Computed values

According to DFT-r2SCAN, a Va_N center in aluminium nitride (AlN) (net spin 1 μB at charge +2 and 0 μB at charge +1) (remark: such values missed their lab check) has an E_rel (q = +2, from the q = +1 geometry) of 0.98 eV, a Huang–Rhys factor in charge state +2, starting from the geometry of charge state +1 of 28, a 1D effective phonon energy ħΩ, charge +2, +2/+1 CCD of 30 meV, an E_rel (q = +1, from the q = +2 geometry) of 1.18 eV, a Huang–Rhys factor in charge state +1, starting from the geometry of charge state +2 of 27 and a 1D effective phonon energy ħΩ, charge +1, +2/+1 CCD of 39 meV.

At the DFT-PBEsol level, antipolar orthorhombic (Pbca) ZrO2 with Mg on 3.12% of the cation sites and compensating vacancies on 1.56% of the O sites (clamped to the polar phase's (111) plane at -1% biaxial strain, in its own lowest orientation, one quasi-random Zr31MgO63 cell) (remark: not checked against measurements) shows a smallest pseudocubic lattice constant of 5.014 Å, an intermediate axis length of the pseudocubic unit cell of 5.065 Å and a longest pseudocubic lattice parameter of 5.229 Å.

At the PBEsol on HSE06 geometries level, Al on Zn's site next to a vacancy of Zn in InGaZnO4 (P2/m) (Ga and Zn ordered in rows, charge 0, spin 1/2, about C1 symmetry, nucleus: Ga with 4 O at 1.87 to 1.88 Å, 2.36 Å from the atom with the most spin) (remark: this charge is never the stable one; the isotropic part lacks core polarization) shows an A_iso(⁶⁹Ga) of -47.1 MHz and a dipolar hyperfine coupling T(⁶⁹Ga) (A∥ = A_iso + 2T) of 0.72 MHz.

According to DD-r²SCAN, a nearest-neighbor B_Mg–Va_Mg pair in magnesia (MgO) (in its lowest form at each charge) (remark: the supercell may bias an open shell's anisotropy; not checked against measurements) has a lowest principal value of the force dipole tensor at defect charge q = 0 (positive when it dilates the crystal) of -2.8 eV, an intermediate eigenvalue of the elastic dipole tensor in charge state 0 (positive for lattice expansion) of 0.0 eV and a maximum eigenvalue of the elastic dipole tensor P_ij for q = 0 (positive = expansive) of 7.4 eV.

According to DFT-PBEsol, a-Ru₂Al₃ (melt-quenched) (remark: a learned potential made the glass) has a density d of 6.59 g/cm^3 and a volume change from the I4/mmm crystal with as many atoms (uncertain by 0.5 points or more) of 5.8 %.

According to binary-encounter-Bethe (BEB) theory on Hartree-Fock orbitals with an ωB97M-V threshold, gaseous CuCl(NCMe) (name: (acetonitrile)chlorocopper) (remark: not checked against measurements; its ionization threshold is unsure; Hartree-Fock's electronic state may differ from DFT's) has a total ionization cross section at an incident electron energy of 10 eV of 0.378 Å², a total ionization cross section at an incident electron energy of 12 eV of 1.13 Å², a total ionization cross section at an incident electron energy of 15 eV of 2.29 Å², a total ionization cross section at an incident electron energy of 20 eV of 4.32 Å², a total ionization cross section at an incident electron energy of 30 eV of 7.68 Å² and a total ionization cross section at an incident electron energy of 50 eV of 10.9 Å².

According to ωB97X-D3(BJ), gaseous LaCl2(NHMe)⁻ (doublet, anion of: dichloro(methylamido)lanthanum) has a Hirshfeld charge of the lanthanum atom of 0.22 e, a Hirshfeld (stockholder) charge of each Cl atom of -0.43 e, a Hirshfeld charge on the methylamido ligand of -0.36 e, a Hirshfeld spin population ρ_spin(La) of 0.94, a Hirshfeld spin population on each Cl atom of 0.01 and a Hirshfeld spin population on the methylamido ligand of 0.03.

At the PBEsol ΔSCF on r²SCAN+rVV10 geometries level, a Cl atom (bonded to 2 Zn of the surface) of the adsorbed product of the step MoO2Cl* → MoO2* + Cl* (earlier: MoO2Cl2 dissociates at its bond to Cl) on bare wurtzite ZnO(10-10) (coverage 0.75 per nm²) (remark: its lab check passed, but had no case like this; the product may have lower forms) shows a Cl 2p3/2 core-level binding energy (CLBE, from the surface's pre-adsorption vacuum level, aligned to one measured peak) of 203.75 eV.

At the rev-vdW-DF2 level, the decomposition of surface-bound CHNH to surface-bound CH and NH on aluminum-terminated RuAl(100) (remark: not checked against measurements) shows a ΔE_rxn (species adsorbed separately) of 0.43 eV.

At the r²SCAN+rVV10 level, a single Co atom adsorbed on a suspended 2H-MoTe₂ monolayer (remark: the same atoms are lower as another defect; not checked against measurements) shows a neutral defect formation energy (hcp cobalt reference) of 2.86 eV.

According to ωB97M-V//PBE0-D3(BJ), the gas-phase reaction Co(acac)3 → Co(acac)2 + acac (acac: acetylacetonato) (remark: not checked against measurements; the functionals disagree widely) has a bond dissociation energy at 298 K (as an enthalpy) of 177.7 kJ mol⁻¹, a Gibbs energy change on reaction at 298 K and 1 bar of 101 kJ mol⁻¹, a Gibbs energy change on reaction at 500 K and 1 bar of 46 kJ mol⁻¹ and a Gibbs energy change on reaction at 700 K and 1 bar of -8 kJ mol⁻¹.

At the PBE0-D3(BJ)//ωB97X-D3(BJ) level, dissociative electron capture by gaseous NiCl₂(C₂H₄) to form the NiCl₂⁻ anion and neutral C₂H₄ (remark: not checked against measurements) shows a thermochemical threshold E_th(0 K) of -2.20 eV.

According to HSE06 on r²SCAN geometries, the Si vacancy at the Lomer edge dislocation in Si (Fd-3m) (Burgers vector 1/2⟨110⟩, line along ⟨110⟩, glide plane (001), core structure: 5/7 ring, one defect per 15.4 Å of line) (remark: not checked against measurements; the crystal between the cell's cores is strongly sheared) has a stable q (core site, E_F − E_V = E_g/2) of 0.00 e, a lowest-formation-energy charge state in the bulk crystal, E_F at midgap of 0.00 e, a bulk defect level (+2/+1) above E_v of 0.08 eV, a bulk defect level (+1/0) above E_v of 0.12 eV, a bulk defect level (0/-1) above E_v of 0.79 eV and a bulk defect level (-1/-2) above E_v of 0.94 eV.

According to r²SCAN+rVV10, Sn_2 on NH-terminated TiN(111), NH filling every site of the next N layer (lowest form found, unreacted with the surface) (remark: this method missed its lab check; an idealized termination) has an energy released per atom when isolated adatoms aggregate into the cluster (positive if exothermic) of -0.27 eV, an E_(N−1) + E_1 − E_N (adsorbed clusters and isolated adatom) of -0.55 eV and a cluster binding energy per atom with respect to atoms in vacuum (> 0 if bound) of 2.19 eV.

At the scalar-relativistic LDA level, an isolated neutral Cd–Re atom pair (lowest electronic state found, head-on collision, by centre-of-mass energy) (remark: not checked against measurements; lacks spin-orbit coupling, which matters here) shows a r_min at 1 eV of 2.230 Å, a r_min at 3 eV of 2.040 Å, a r_min at 10 eV of 1.773 Å, a r_min at 30 eV of 1.513 Å and a r_min at 100 eV of 1.219 Å.

At the rev-vdW-DF2 level, the reaction Nb(N(CH3)2)5* + H* → Nb(N(CH3)2)4* + HN(CH3)2* on Si-terminated NbSi2(10-12) (remark: this method puts whole depositions too far uphill) shows a ΔE_rxn (species adsorbed separately) of -1.81 eV.